Computed values

Formula & Space group & Theory & Net moment [μB/atom] \\
\hline
Mn2SiSe4 & I-42m & HSE06 & 0.00 \\